DFT results

1. reaction CN* → C* + N* on Rh(111) precovered with 5.0 CH3C per nm², in-plane cell area 1.01 nm²: r2SCAN+rVV10//rev-vdW-DF2 (remark: not checked against measurements; the slab's lower magnetic state isn't used) Δ_rE for separately adsorbed species -0.16 eV
2. Ta(NH2)2⁻ + O dissociation channel of electron attachment to an isolated TaO(NH2)2 molecule: CCSD(T)//ωB97X-D3(BJ) (remark: not checked against measurements) reaction threshold energy from thermochemistry at 0 K 7.93 eV